Simulation summary

PBE gives orthorhombic Cs2PdHgI5Cl (Fmm2, #42) (remark: doubtful) a mean electronic relative permittivity of 5.892 and a long-wavelength refractive index (mean over directions) of 2.427.

PBE predicts that ZrTiO4 (I41/amd) has a mean electronic relative permittivity of 5.192.

PBEsol predicts that HfSnSiGeO8 (I-4m2) has a mean electronic relative permittivity of 4.205, a long-wavelength refractive index (mean over directions) of 2.051 and a birefringence (extraordinary less ordinary index) of 0.083.

PBE predicts that monoclinic Sn3SiGe2C6 (Cm, #8) has a mean electronic relative permittivity of 9.060.

r²SCAN predicts that tetragonal Cd3F2Br4 (I4/mmm, #139) has a mean electronic relative permittivity of 3.044.

PBEsol gives In3GaO6 (R3) a mean electronic relative permittivity of 4.964 and a long-wavelength refractive index (mean over directions) of 2.228.

PBEsol gives orthorhombic HfS2 (Pca2_1, #29) a mean electronic relative permittivity of 12.04 and a long-wavelength refractive index (mean over directions) of 3.470. In the lab, HfS2 (CdI2 type, P-3m1) shows an electronic permittivity of 5.3 (in the basal plane, 298 K, infrared reflectance). In the lab, HfS2 (P-3m1) shows a refractive index of 2.49.

PBEsol gives orthorhombic BAlN2 (Pmn2_1, #31) a mean electronic relative permittivity of 4.845 and a long-wavelength refractive index (mean over directions) of 2.201.

PBEsol predicts that orthorhombic Mg3ZnF8 (Immm, #71) has a mean electronic relative permittivity of 2.165 and a long-wavelength refractive index (mean over directions) of 1.471.

PBEsol+U predicts that cubic MgZnAl4Se8 (F-43m, #216) has a mean electronic relative permittivity of 7.482, a long-wavelength refractive index (mean over directions) of 2.735 and a birefringence (extraordinary less ordinary index) of 0.000.

r²SCAN predicts that orthorhombic Lu2SO2 (Ima2, #46) has a mean electronic relative permittivity of 4.866 and a long-wavelength refractive index (mean over directions) of 2.206.

PBE predicts that MgGeSn2O6 (R3) has a mean electronic relative permittivity of 5.165 and a long-wavelength refractive index (mean over directions) of 2.273.

PBE gives cubic K2TaNbO6 (Fm-3m, #225) a mean electronic relative permittivity of 5.966, a long-wavelength refractive index (mean over directions) of 2.442 and a birefringence (extraordinary less ordinary index) of 0.000. In the lab, KTa0.5Nb0.5O3 (alloy) shows a refractive index of 2.275 (film, at 488 nm).

PBEsol predicts that Zn2SeS (P-4m2) has a mean electronic relative permittivity of 6.733 and a long-wavelength refractive index (mean over directions) of 2.595.

PBEsol predicts that rhombohedral CdSnO3 (R32, #155) (remark: doubtful) has a mean electronic relative permittivity of 5.375.

PBE gives Ba4SeS3 (Pm-3m) a mean electronic relative permittivity of 4.874, a long-wavelength refractive index (mean over directions) of 2.208 and a birefringence (extraordinary less ordinary index) of 0.000.

PBE predicts that orthorhombic TiGe2O6 (C222, #21) has a mean electronic relative permittivity of 2.973.

r²SCAN+D3(BJ)-ATM predicts that cubic Li4Cl3F (Pm-3m, #221) has a mean electronic relative permittivity of 2.658, a long-wavelength refractive index (mean over directions) of 1.630 and a birefringence (extraordinary less ordinary index) of 0.000.

PBE predicts that monoclinic ZnCd3S2Se2 (Pm, #6) (remark: doubtful) has a mean electronic relative permittivity of 7.560 and a long-wavelength refractive index (mean over directions) of 2.749.

PBEsol gives zinc-blende CuCl (remark: doubtful: differences from other cells or methods may come from unequal k-meshes, smearings or other settings) a mean electronic relative permittivity of 5.916. Experimentally, it has an electronic permittivity of 3.57 (zincblende).

r²SCAN predicts that triclinic Hf2ZrSi3N8 (P1, #1) has a mean electronic relative permittivity of 6.207 and a long-wavelength refractive index (mean over directions) of 2.491.

r²SCAN predicts that CsK3Pt2C4 (P3m1) (remark: doubtful) has a mean electronic relative permittivity of 6.402.

r²SCAN+D3(BJ)-ATM predicts that Rb2SnBr3Cl3 (Fmm2) has a mean electronic relative permittivity of 3.035 and a long-wavelength refractive index (mean over directions) of 1.742.

PBEsol predicts that trigonal Mg3Zn3Te5Se (P31m, #157) (remark: doubtful) has a mean electronic relative permittivity of 7.138 and a long-wavelength refractive index (mean over directions) of 2.672.

PBEsol gives monoclinic CsAg2Cl2Br (P2_1/m, #11) a mean electronic relative permittivity of 3.528 and a long-wavelength refractive index (mean over directions) of 1.878.

PBE gives cubic Li8SO3 (Pm-3m, #221) a mean electronic relative permittivity of 3.306.

r²SCAN predicts that monoclinic Li3PSe3S (Cm, #8) has a mean electronic relative permittivity of 4.499 and a long-wavelength refractive index (mean over directions) of 2.121.

PBE predicts that tetragonal ZnInGaTe4 (I-4, #82) (remark: doubtful) has a mean electronic relative permittivity of 10.56 and a long-wavelength refractive index (mean over directions) of 3.249.

r²SCAN+D4 predicts that wurtzite BP (P63mc) (remark: doubtful) has a mean electronic relative permittivity of 8.678. As measured, BP (F-43m) has an electronic permittivity of 7.8 (300 K).

PBEsol gives monoclinic Pb2SeSO6 (Pm, #6) a mean electronic relative permittivity of 4.747.

PBE predicts that orthorhombic HfZr2TiO8 (C222, #21) has a mean electronic relative permittivity of 4.835.

PBE gives cubic K3TlCl4 (Pm-3m, #221) a mean electronic relative permittivity of 2.783, a long-wavelength refractive index (mean over directions) of 1.668 and a birefringence (extraordinary less ordinary index) of 0.000.